Mo₄K₃O₁₂ (Im3̄m)
functional: DFT-r2SCAN
net spin moment: 0.00 Bohr magnetons per atom

Co₂₀TaHf₂B₆ (Fm3̄m)
functional: DFT-r2SCAN
enthalpy of formation: -0.25 eV atom⁻¹

VSn₅O₃ (P2₁)
functional: DFT-r2SCAN
enthalpy of formation: -1.08 eV atom⁻¹

Pb2CoMnO6 (R3)
functional: r2SCAN+U
net spin moment: 0.60 Bohr magnetons per atom